Simulation summary

Within rev-vdW-DF2, CH3CH(CH3)NH* → CH3CH(CH3)N* + H* on Co/Si-terminated CoSi2(110) is found to have a nitrogen-hydrogen distance in the activated complex (bond being broken) of 1.45 Å, an imaginary frequency of the transition state (magnitude, rigid slab) of 1406 cm^-1, a transition-state net Bader charge of the adsorbate of -1.16 e and a zero-point energy contribution to the forward activation barrier of -0.20 eV.
Within rev-vdW-DF2, the reaction CH2C(CH2)NH* → CH2C(CH2)N* + H* on Al-terminated NiAl(100) is found to have a nitrogen-hydrogen distance in the activated complex (bond being broken) of 1.45 Å, an imaginary frequency of the transition state (magnitude, rigid slab) of 1600 cm^-1, a transition-state net Bader charge of the adsorbate of -2.26 e and a zero-point energy contribution to the forward activation barrier of -0.21 eV.
CH2C(CH2)NH2* → CH2C(CH2)NH* + H* on the Ni/Si-terminated NiSi(010) surface (lattice parameters b < a < c) was studied in rev-vdW-DF2, where its nitrogen-hydrogen distance in the activated complex (bond being broken) equals 1.41 Å, its imaginary frequency of the transition state (magnitude, rigid slab) equals 1386 cm^-1, its transition-state net Bader charge of the adsorbate equals -1.15 e and its zero-point energy contribution to the forward activation barrier equals -0.21 eV.
the reaction CH2CCHNH* → CH2CCHN* + H* on Al/Cu-terminated θ-CuAl2(101) was studied in rev-vdW-DF2, where its nitrogen-hydrogen distance in the activated complex (bond being broken) equals 1.66 Å, its imaginary frequency of the transition state (magnitude, rigid slab) equals 899 cm^-1, its transition-state net Bader charge of the adsorbate equals -1.87 e and its zero-point energy contribution to the forward activation barrier equals -0.21 eV.
the surface reaction NHN_ads → N2_ads + H_ads on single-crystal Ir(100) was studied in rev-vdW-DF2, where its nitrogen-hydrogen distance in the activated complex (bond being broken) equals 1.41 Å, its imaginary frequency of the transition state (magnitude, rigid slab) equals 1164 cm^-1, its transition-state net Bader charge of the adsorbate equals -0.70 e and its zero-point energy contribution to the forward activation barrier equals -0.17 eV.